DFT (LDA) run on hexagonal ZnHf4InC2 (P-6m2) finished: electronic density of states near the Fermi level (within about 0.2 eV) = 0.566 states/eV per atom
r2SCAN+SOC run on Ta5Pt3 (Cmmm) finished: electronic density of states near the Fermi level (within about 0.2 eV) = 0.701 states/eV per atom